Calculations on InLaMgSr in P4mm with r2SCAN yield a calculated bandgap of 0.0 eV.
Calculations on La2Pd4Sb3As in P-4m2 with r2SCAN yield an a of 4.655 Å and a cell length c of 10.25 Å.
Calculations on Nb₂FeS₆ in C2/m with PBEsol+DMFT yield a largest screened d-shell local moment in the paramagnetic phase of 2.129 μ_B and a largest unscreened (instantaneous) d-shell local moment of 2.421 μ_B.
With PBEsol, we obtain for the (111) surface of NpH2 in Fm-3m (14.8 Å film) (remark: not the ground state) a mean density of states in a window of roughly ±0.2 eV centred on EF of 1.505 states/eV per atom, a spin polarization P close to the Fermi level of 80.95 % and a maximum local spin moment of 3.031 μ_B.
With PET-OMAD-S (machine-learned potential), we obtain for a neutral aluminum antisite on the ruthenium site (site 1 of 2) in Al₄RhRu₃ in I4/mmm (relative to the pure elements, supercell of 40 atoms) a formation enthalpy of 0.3 eV.
Calculations on VTiN in P3m1 with PET-OMat-S (machine-learned potential) (remark: without LO-TO splitting) yield a highest-frequency Γ mode without LO–TO splitting of 577 cm⁻¹.
With HSE06, we obtain for chlorine substituting for selenium (site 1 of 2) in La₈As₃PSe₄ in R3̄m (1 in every 8 substituted) a mean density of states in a window of roughly ±0.4 eV centred on EF of 0.356 states/eV per atom.
Calculations on a thin (010)-oriented layer of Rh₃ScY₂ (approximately 14 Å thick, {110} in cubic notation, with cobalt replacing the outermost rhodium) with HSE06 yield an E_vac − EF of 3.1 eV.
Calculations on molybdenum substituting for chromium in Cr₂B in I4/mcm (1 in every 16 substituted) with rev-vdW-DF2 yield a mean density of states in a window of roughly ±0.4 eV centred on EF of 0.844 states/eV per atom.
With PBEsol, we obtain for the (100) surface of YRuSn3 in I4mm (4.7 Å film) (remark: doubtful: the cells may differ in a second way, such as a distortion that only some of them made, so their differences needn't come from the stated change) a surface energy γ of 0.8 J/m^2.
Calculations on a neutral antimony antisite on the indium site in Ga₃InN₂Sb₂ in R3m (32-site supercell) with r2SCAN yield a mean density of states in a window of roughly ±0.4 eV centred on EF of 0.200 states/eV per atom.
Calculations on MnCrY₂O₆ in P2₁/c with PBEsol (remark: not the ground state) yield a maximum local spin moment of 3.299 μ_B.
Calculations on SnIn₂CdAs₃P in Cm with PBEsol yield a mean atomic volume of 27 Å3/atom.
Calculations on the (100) surface of HfNbN2 in Pbcm (12.2 Å film) with r2SCAN yield a mean density of states in a window of roughly ±0.2 eV centred on EF of 0.427 states/eV per atom.
With SOGGA, we obtain for Fe₉Se₈ in Fm3̄m (remark: doubtful: it includes the strain energy of another functional's geometry) an E_f of -0.2 eV per atom.
Calculations on Ru₂CaC₂ in I4/mmm with PET-OMat-S (machine-learned potential) yield a lowest optical phonon frequency at Γ (imaginary shown as negative) of 57.67 cm⁻¹.
Calculations on Ge₃Si₂C in P3m1 with TPSS (remark: doubtful: the average over energy may be far from the value at the Fermi level itself, and can even change the other way) yield a mean density of states in a window of roughly ±0.4 eV centred on EF of 0.139 states/eV per atom.
With HSE06, we obtain for a neutral C interstitial in ScHfZr2N4 in P2/m (32-atom cell) a mean density of states in a window of roughly ±0.4 eV centred on EF of 0.209 states/eV per atom.
With HSE06, we obtain for P substituting for Te (next to 1 Cu and 2 Pd) in PdCuTe4 in P2/m (1 in 32) a mean density of states in a window of roughly ±0.4 eV centred on EF of 0.396 states/eV per atom.
Calculations on niobium substituting for scandium in Cu₂PdSc₂ in P4/mbm (1 in every 12 substituted) with SG4 (remark: doubtful: it includes the strain energy of another functional's geometry) yield a substitution energy E_sub of 1.2 eV.
Calculations on the (10-10) surface of Zr3RhGa5 in P-62m (5.7 Å film) with PBEsol yield a mean density of states in a window of roughly ±0.2 eV centred on EF of 0.734 states/eV per atom.
With MACE-MPA-0 (machine-learned potential), we obtain for Al₅Co in P3̄m1 an E_f of -0.1 eV per atom.
With PBEsol+DMFT, we obtain for germanium substituting for aluminum in Al₂CoS₄ in I4₁/amd (1 in every 8 substituted) (remark: not the ground state) a largest screened d-shell local moment in the paramagnetic phase of 2.794 μ_B and a largest unscreened (instantaneous) d-shell local moment of 2.841 μ_B.
Calculations on UK₂Br₆ in Fm3̄m with HSE06 yield a net magnetization of 0.2 μB per atom.